Simulation summary

* CoCrS₂Br₂, neutral Co-site vacancy (VCo) in a sheet, 36-atom cell: DFT-PBEsol (remark: doubtful) work function 5.54 eV
* (001) TiW₂ surface [Fmmm, No. 69], 20.0 Å film: DFT-PBEsol surface energy 3.26 J/m²
* rhombohedral BiFeO₃ [R3c, No. 161], Fe-site Cd (CdFe), 1 in 6: DFT-PBE substitution energy 1.49 eV
* (001) Zr₂N surface [P4₂/mnm, No. 136], 6.6 Å film: DFT-PBEsol mean distance to the nearest neighbour 2.134 Å, distance between the film's outermost nuclei 4.700 Å, shortest distance between two atoms 2.041 Å